PBEsol predicts that BaCu2P2 (P4/nmm) (under biaxial strain of +3% in the (001) plane) (remark: doubtful) has an energy relative to the unstrained cell of 13.78 meV/atom.